Calculated properties

MgMnF4 (space group C2/c) was studied in r2SCAN+U, where its hole effective mass m_h* at 17° from the (100) normal equals 5.4 m_0.

Within r2SCAN+rVV10, B17H17S2 (space group P-1) is found to have a hole effective mass at 11° from [11−1] of 4.1 m_0, a hole effective mass at 17° from [011] of 6.1 m_0 and an effective hole mass along a direction 10° from the a axis of 22 m_0.

Within r2SCAN+rVV10, TlBiSeS (space group R3m) is found to have a hole effective mass in the ab plane of 0.20 m_0 and an effective mass of holes in the c direction of 0.26 m_0.

Within r2SCAN+rVV10, Tl2SmP2S7 (space group C2/c) is found to have a m_h* along b of 0.65 m_0, a hole effective mass m_h* at 11° from the (100) normal of 2.1 m_0 and an effective hole mass along a direction tilted 11° from the c axis of 6.7 m_0.

Within DFT (r2SCAN), Na4Y3TiS8 (space group R-3m) is found to have a hole effective mass in the ab plane of 4.2 m_0.

C10H24Br3HgN (space group P-1) was studied in r2SCAN+rVV10, where its hole effective mass at 11° from [101] equals 0.74 m_0 and its hole effective mass at 12° from [10−1] equals 4.0 m_0.

Within r2SCAN+U, Na5Fe3F14 (space group P4/mnc) is found to have an effective mass of holes in the c direction of 40 m_0.

yttrium chromate(VI) (space group Fddd) was studied in DFT (r2SCAN), where its m_h* along b equals 4.5 m_0, its m_h* (∥ a) equals 9.7 m_0 and its effective mass of holes in the c direction equals 17 m_0.

Within r2SCAN+rVV10, C4H5N3BrCl (space group P-1) is found to have a hole effective mass m_h* at 16° from the (100) normal of 0.82 m_0 and a hole effective mass at 11° from the b axis of 2.0 m_0.

Within r2SCAN+rVV10, PbSn3Br8 (space group R-3m) is found to have a hole effective mass in the ab plane of 1.4 m_0 and an effective mass of holes in the c direction of 1.5 m_0.

Tl3Ge2Cl7 (space group I4/mmm) was studied in r2SCAN+rVV10, where its hole effective mass in the ab plane equals 0.12 m_0.

Within r2SCAN+rVV10, CsAuI2Br2 (space group P21/c) is found to have a m_h* along b of 0.56 m_0, an effective hole mass along a direction tilted 11° from the c axis of 2.0 m_0 and a hole effective mass m_h* at 11° from the (100) normal of 13 m_0.

Within DFT (r2SCAN), La(CN2)F (space group Cmcm) is found to have a m_h* along b of 0.56 m_0, an effective mass of holes in the c direction of 0.86 m_0 and a m_h* (∥ a) of 2.4 m_0.

RbRuS2 (space group C2/c) was studied in r2SCAN+rVV10, where its hole effective mass m_h* at 11° from the (100) normal equals 0.92 m_0, its effective hole mass along a direction tilted 11° from the c axis equals 2.0 m_0 and its m_h* along b equals 2.5 m_0.

BeSeO3·H2O (space group P212121) was studied in DFT (r2SCAN), where its m_h* along b equals 2.8 m_0, its m_h* (∥ a) equals 8.7 m_0 and its effective mass of holes in the c direction equals 10 m_0.

Within DFT (r2SCAN), K2OsO2Cl4 (space group I4/mmm) is found to have a hole effective mass in the ab plane of 1.6 m_0.

Within r2SCAN+U, Ni5Nb(PO4)6 (space group R3) is found to have a hole effective mass in the ab plane of 31 m_0.

Within r2SCAN+rVV10, CdAlSbTe (space group R3m) is found to have a hole effective mass in the ab plane of 0.32 m_0 and an effective mass of holes in the c direction of 1.1 m_0.

LiGdCl4 (space group I41/a) was studied in DFT (r2SCAN), where its hole effective mass in the ab plane equals 6.8 m_0 and its effective mass of holes in the c direction equals 1.5 m_0.

CuHgSeBr (space group Pmma) was studied in r2SCAN+rVV10, where its m_h* along b equals 0.78 m_0, its m_h* (∥ a) equals 2.7 m_0 and its effective mass of holes in the c direction equals 37 m_0.

Within DFT (r2SCAN), zinc chloroborate (space group R3c) is found to have a hole effective mass in the ab plane of 9.0 m_0 and an effective mass of holes in the c direction of 3.5 m_0.

PbZnIn2O6 (space group R3) was studied in DFT (r2SCAN), where its hole effective mass in the ab plane equals 3.4 m_0 and its effective mass of holes in the c direction equals 6.3 m_0.

Ca7NbSi4O17F (space group Pc) was studied in DFT (r2SCAN), where its effective hole mass along a direction 4° from the a axis equals 2.1 m_0 and its effective hole mass along a direction tilted 4° from the normal to the a–b plane equals 27 m_0.

LaCuZnP2 (space group P3m1) was studied in DFT (r2SCAN), where its hole effective mass in the ab plane equals 0.32 m_0 and its effective mass of holes in the c direction equals 0.67 m_0.

Within r2SCAN+rVV10, silicon diselenide (space group Cmc21) is found to have a m_h* (∥ a) of 0.30 m_0 and an effective mass of holes in the c direction of 1.4 m_0.

Within r2SCAN+rVV10, YAgCdCl6 (space group P-31c) is found to have a hole effective mass in the ab plane of 3.1 m_0 and an effective mass of holes in the c direction of 2.2 m_0.

Within DFT (r2SCAN), CaMn2P2 (space group P-3m1) is found to have a hole effective mass in the ab plane of 1.3 m_0 and an effective mass of holes in the c direction of 2.4 m_0.

Ca2NiAsO6 (space group P21/m) was studied in r2SCAN+U, where its effective hole mass along a direction tilted 5° from the normal to the a–b plane equals 4.8 m_0, its m_h* along b equals 5.9 m_0 and its effective hole mass along a direction 5° from the a axis equals 6.4 m_0.

UMo2O8 (space group Pban) was studied in r2SCAN+U, where its m_h* (∥ a) equals 0.84 m_0.

bismuth diselenide (space group C2/m) was studied in r2SCAN+rVV10, where its m_h* along b equals 0.28 m_0, its hole effective mass at 10° from [10−1] equals 1.0 m_0 and its effective hole mass along a direction tilted 28° from the normal to the a–b plane equals 2.2 m_0.

Cs2AlP3O10 (space group P21/c) was studied in DFT (r2SCAN), where its effective hole mass along a direction tilted 2° from the c axis equals 3.9 m_0, its hole effective mass m_h* at 2° from the (100) normal equals 14 m_0 and its m_h* along b equals 19 m_0.

Cs6AuH3F2 (space group C2/m) was studied in r2SCAN+rVV10, where its m_h* along b equals 0.66 m_0, its effective mass of holes in the c direction equals 0.93 m_0 and its hole effective mass perpendicular to the bc plane equals 6.0 m_0.